{"compound": "diamond cubic silicon", "space_group": "Fd3̄m", "system": "Bi–Se complex (Bi_{Si}–Se_{Si}), charge 0, spin 1/2, about C3v symmetry, nucleus: Bi with 3 Si at 2.62 to 2.63 Å and 1 Se at 3.16 Å, part of the defect, 3.86 Å from the atom with the most spin", "method": "r²SCAN on HSE06 geometries", "remark": "probably depends on the cell's size; rough, as it's sensitive to the k-mesh; the isotropic part lacks core polarization", "isotropic hyperfine constant a_iso of bismuth-209 [MHz]": 245, "anisotropic ²⁰⁹Bi hyperfine constant b (A∥ = a + 2b) [MHz]": 1.98}